First-principles data

Q: What does PBEsol+U+V (U and V by linear response) give for Li2AlCrO4 (#12)?
A: The PBEsol+U+V max. site moment is 2.46 Bohr magnetons.

Q: What does PBEsol+U+V (U and V by linear response) give for MnFeO2(OH)2 (Cc) (element: Mn)?
A: The PBEsol+U+V max. site moment is 3.86 Bohr magnetons.

Q: What does PBEsol+U+V (U and V by linear response) give for Li2Mn3Fe2O10 (Cm) (element: Fe)?
A: The PBEsol+U+V max. site moment is 3.74 Bohr magnetons.

Task: estimate the PBEsol+U+V (U and V by linear response) result for CuMnSeI (#129) (element: Mn).
Answer: PBEsol+U+V max. site moment 4.30 Bohr magnetons

Task: estimate the PBEsol+U+V (U and V by linear response) result for NiTcO3 (#163) (element: Tc).
Answer: PBEsol+U+V max. site moment 1.70 Bohr magnetons

Task: estimate the PBEsol+U+V (U and V by linear response) result for NaCuFe2O4 (#164) (element: Fe).
Answer: PBEsol+U+V max. site moment 3.95 Bohr magnetons

Task: estimate the PBEsol+U+V (U and V by linear response) result for AgCo2GaSe4 (#31) (element: Co).
Answer: PBEsol+U+V max. site moment 2.50 Bohr magnetons

Task: estimate the PBEsol+U+V (U and V by linear response) result for CoReO4 (#71) (element: Co).
Answer: PBEsol+U+V max. site moment 2.56 Bohr magnetons

Q: What does PBEsol+U+V (U and V by linear response) give for Ca3Mn4Sc2O11 (#8) (element: Mn)?
A: The PBEsol+U+V max. site moment is 4.17 Bohr magnetons.

Task: estimate the PBEsol+U+V (U and V by linear response) result for CuMnWS4 (#112) (element: Mn).
Answer: PBEsol+U+V max. site moment 4.16 Bohr magnetons

Q: What does PBEsol+U+V (U and V by linear response) give for Li2SrOs2O7 (#139) (element: Os)?
A: The PBEsol+U+V max. site moment is 1.14 Bohr magnetons.

Task: estimate the PBEsol+U+V (U and V by linear response) result for K2V3SbO10 (#33) (element: V).
Answer: PBEsol+U+V max. site moment 1.52 Bohr magnetons

Task: estimate the PBEsol+U+V (U and V by linear response) result for NiFe5O8 (R-3m) (element: Fe).
Answer: PBEsol+U+V max. site moment 3.90 Bohr magnetons

Task: estimate the PBEsol+U+V (U and V by linear response) result for CuFeF6 (#148) (element: Cu).
Answer: PBEsol+U+V max. site moment 3.94 Bohr magnetons

Task: estimate the PBEsol+U+V (U and V by linear response) result for Li2MnCl4 (Fd-3m) (element: Mn).
Answer: PBEsol+U+V max. site moment 4.37 Bohr magnetons

Q: What does PBEsol+U+V (U and V by linear response) give for CaFe2Cl6 (#162)?
A: The PBEsol+U+V max. site moment is 3.61 Bohr magnetons.

Q: What does PBEsol+U+V (U and V by linear response) give for CsVF3 (#194) (element: V)?
A: The PBEsol+U+V max. site moment is 2.23 Bohr magnetons.

Q: What does PBEsol+U+V (U and V by linear response) give for MnO2 (manganese dioxide) (#87) (element: Mn)?
A: The PBEsol+U+V max. site moment is 2.75 Bohr magnetons.

Task: estimate the PBEsol+U+V (U and V by linear response) result for CsKFe2S4 (#5) (element: Fe).
Answer: PBEsol+U+V max. site moment 3.47 Bohr magnetons

Task: estimate the PBEsol+U+V (U and V by linear response) result for Ca2Mn3O8 (#12) (element: Mn).
Answer: PBEsol+U+V max. site moment 2.81 Bohr magnetons

Q: What does PBEsol+U+V (U and V by linear response) give for α-ferrous sulfate?
A: The PBEsol+U+V max. site moment is 3.44 Bohr magnetons.

Q: What does PBEsol+U+V (U and V by linear response) give for K3CoF6 (potassium hexafluorocobaltate(III)) (#87) (element: Co)?
A: The PBEsol+U+V max. site moment is 3.04 Bohr magnetons.

Q: What does PBEsol+U+V (U and V by linear response) give for Cs2AgF6 (#139) (element: Ag)?
A: The PBEsol+U+V max. site moment is 0.34 Bohr magnetons.

Task: estimate the PBEsol+U+V (U and V by linear response) result for t-lithium manganese(III) oxide.
Answer: PBEsol+U+V max. site moment 3.34 Bohr magnetons